DFT results

Within GGA-PBEsol, PtHfSi in F-43m (+0.75% biaxial strain in the (111) plane) is found to have a polycrystalline longitudinal elastic wave velocity vl of 4.664 km s⁻¹, a transverse sound velocity vt of the polycrystalline aggregate of 2.404 km s⁻¹ and a Debye temperature from elastic wave velocities of 302.4 K.
NbTaSi in P3m1 was studied in GGA-PBEsol, where its ΔEf equals -0.05 eV atom⁻¹.
Sr₂NH in R-3m was studied in GGA-PBEsol, where its VRH shear modulus G equals 31.53 GPa, its VRH Young's modulus equals 76.48 GPa, its elastic stiffness coefficient c11 equals 107.9 GPa, its elastic stiffness coefficient c12 equals 26.72 GPa and its elastic stiffness coefficient c13 equals 20.09 GPa.
Within PBE+D3(BJ), InLi in Pm-3m (remark: doubtful) is found to have a ⟨vF⟩ of 12.42 10⁵ m/s.
Within TASK, AlSc₂N₃ in I4/mmm (+1.5% uniaxial strain along [001]) is found to have a theoretical minimum direct band gap of 1.183 eV.
Within WC, BiCoTi in F-43m is found to have an effective mass of electrons of 2.05 m_0.
Mo3Ti in Pm-3n was studied in EAM (force field), where its bulk modulus B0 equals 227 GPa.
Within PET-OMat-S (machine-learned potential), ZrLi₂N₂ in P-3m1 (-1% uniaxial strain along [11-20]) is found to have an atomic volume of 10.2 A^3/atom.